DFT results

With HSE06, we obtain for Ba2(OH)4·3H2O [Pm, monoclinic] a calculated smallest direct gap of 5.55 eV.

Calculations on InIr3S6 [R3] with HSE06 yield a calculated smallest direct gap of 2.02 eV.